r2SCAN gives CoRh2 [R-3m] a density of 11.34 g/cm3, an energy relative to competing phases of 53 meV atom⁻¹, a crystal binding energy relative to isolated atoms of 5.17 eV/atom and a density of states at the Fermi energy of 0.93 per eV per atom.

r2SCAN+rVV10 gives Cd2AsI [I-42d] a density of 5.32 g/cm3 and a crystal binding energy relative to isolated atoms of 2.14 eV/atom.

r2SCAN+rVV10 predicts that TiV2S7 [Pmmn] has a density of 3.39 g/cm3, an energy relative to competing phases of 36 meV atom⁻¹, a crystal binding energy relative to isolated atoms of 4.70 eV/atom and a density of states at the Fermi energy of 0.26 per eV per atom.

r2SCAN+rVV10 predicts that AuRuF7 [P-1] has a density of 6.06 g/cm3, an energy relative to competing phases of 89 meV atom⁻¹ and a crystal binding energy relative to isolated atoms of 3.41 eV/atom.

r2SCAN+rVV10 gives ZrSn2O6 [P21/c] a density of 6.55 g/cm3, an energy relative to competing phases of 28 meV atom⁻¹ and a crystal binding energy relative to isolated atoms of 5.88 eV/atom.

r2SCAN predicts that Ag3VO4 [R3m] has a density of 6.14 g/cm3 and an energy relative to competing phases of 29 meV atom⁻¹.

r2SCAN gives TaRh3Ge3 [P1] a density of 10.48 g/cm3, an energy relative to competing phases of 71 meV atom⁻¹, a crystal binding energy relative to isolated atoms of 5.64 eV/atom and a density of states at the Fermi energy of 0.25 per eV per atom.

r2SCAN gives Sc4N [C2/m] a density of 3.33 g/cm3, an energy relative to competing phases of 22 meV atom⁻¹, a crystal binding energy relative to isolated atoms of 5.04 eV/atom and a density of states at the Fermi energy of 0.57 per eV per atom.

r2SCAN+rVV10 gives HfFe3Ag2As4 [Pm] a density of 8.61 g/cm3, an energy relative to competing phases of 145 meV atom⁻¹, a crystal binding energy relative to isolated atoms of 4.18 eV/atom and a density of states at the Fermi energy of 0.42 per eV per atom.

r2SCAN gives TaPt2 [I4/mmm] a density of 19.57 g/cm3, a crystal binding energy relative to isolated atoms of 7.25 eV/atom and a density of states at the Fermi energy of 0.379 per eV per atom.

r2SCAN+D4 predicts that S [I41/acd] has a density of 2.02 g/cm3 and an energy relative to competing phases of 51 meV atom⁻¹. In the lab, S (S8 molecular solid, Fddd) shows a density of 2.07 g/cm³ (298 K).

r2SCAN+U predicts that Cu4MnTiO6 [Cm] has a density of 5.32 g/cm3 and an energy relative to competing phases of 27 meV atom⁻¹.

optB86b-vdW predicts that TiGeSb2S6 [P6322] has a density of 3.87 g/cm3 and an energy relative to competing phases of 154 meV atom⁻¹.

r2SCAN predicts that V12Cu12Si11 [C2/c] (no spin) has a density of 6.43 g/cm3, a crystal binding energy relative to isolated atoms of 4.74 eV/atom and a density of states at the Fermi energy of 0.607 per eV per atom.

r2SCAN gives Be4HgZnP4 [P-4m2] a density of 4.45 g/cm3, an energy relative to competing phases of 94 meV atom⁻¹ and a crystal binding energy relative to isolated atoms of 3.27 eV/atom.

r2SCAN+rVV10 gives CuPdTe3 [R-3m] a density of 7.69 g/cm3, an energy relative to competing phases of 3 meV atom⁻¹, a crystal binding energy relative to isolated atoms of 3.45 eV/atom and a density of states at the Fermi energy of 0.46 per eV per atom.

r2SCAN+rVV10 gives V3PdSb3 [P3112] a density of 7.69 g/cm3, a crystal binding energy relative to isolated atoms of 4.25 eV/atom and a density of states at the Fermi energy of 0.353 per eV per atom.

r2SCAN+U predicts that hexagonal FeInO3 [P63/mmc] has a density of 6.14 g/cm3 and an energy relative to competing phases of 12 meV atom⁻¹.

r2SCAN predicts that ThPt3 [Pm-3m] has a density of 18.10 g/cm3, an energy relative to competing phases of 33 meV atom⁻¹, a crystal binding energy relative to isolated atoms of 6.87 eV/atom and a density of states at the Fermi energy of 0.34 per eV per atom.

r2SCAN+rVV10 gives CsMn2SbBr2 [P222] a density of 4.72 g/cm3, an energy relative to competing phases of 88 meV atom⁻¹, a crystal binding energy relative to isolated atoms of 3.26 eV/atom and a density of states at the Fermi energy of 0.01 per eV per atom.

r2SCAN gives Nb4Cr3Cu3 [P4/mmm] a density of 7.72 g/cm3, an energy relative to competing phases of 359 meV atom⁻¹, a crystal binding energy relative to isolated atoms of 4.44 eV/atom and a density of states at the Fermi energy of 0.53 per eV per atom.

r2SCAN+rVV10 predicts that ZrRu2O7 [P21] has a density of 6.23 g/cm3, an energy relative to competing phases of 44 meV atom⁻¹ and a crystal binding energy relative to isolated atoms of 5.78 eV/atom.

r2SCAN gives MgNb2RuSe6 [C2/m] a density of 6.00 g/cm3, an energy relative to competing phases of 80 meV atom⁻¹ and a crystal binding energy relative to isolated atoms of 4.51 eV/atom.

r2SCAN+U+rVV10 predicts that Cu2FeAlRh2O7 [R3m] has a density of 6.11 g/cm3 and an energy relative to competing phases of 91 meV atom⁻¹.